Calculated properties

According to r2SCAN+D3(BJ), monoclinic C2BiO3 (C2/m, no. 12) (remark: without LO-TO splitting) has a highest zone-center phonon of 1814 cm-1.